Crystal  Space group  Case  Method  Remark  Result
cubic niobium-three-tin  #221  -  WC  -  density of states within about 0.2 eV of the Fermi level 1.006 states/eV per atom
monoclinic HfZr<sub>2</sub>MoC<sub>2</sub>N<sub>2</sub>  #8  -  r²SCAN  -  density of states within about 0.2 eV of the Fermi level 0.450 states/eV per atom
tetragonal Ca<sub>2</sub>RuNbO<sub>6</sub>  #87  -  revPBE  -  density of states within about 0.2 eV of the Fermi level 0.371 states/eV per atom; spin polarisation near the Fermi level -93.98 %; largest spin moment on one atom 0.748 μB
cubic indium metal  #229  -  WC  -  density of states within about 0.2 eV of the Fermi level 0.449 states/eV per atom; mean Fermi velocity 15.15 10⁵ m/s
hexagonal TaNb<sub>3</sub>C<sub>4</sub>  #187  -  r²SCAN  doubtful  density of states within about 0.2 eV of the Fermi level 0.403 states/eV per atom
L12 Fe<sub>3</sub>Ni  #221  uniaxial [001] strain of -1%  WC  -  density of states within about 0.2 eV of the Fermi level 1.432 states/eV per atom; mean Fermi velocity 2.555 10⁵ m/s; spin polarisation near the Fermi level 22.56 %; largest spin moment on one atom 1.763 μB
tetragonal WGeSi  #107  -  r2SCAN+rVV10  -  density of states within about 0.2 eV of the Fermi level 0.121 states/eV per atom
hexagonal TiReS<sub>4</sub>  #187  at 2 GPa  rev-vdW-DF2  -  density of states within about 0.2 eV of the Fermi level 0.737 states/eV per atom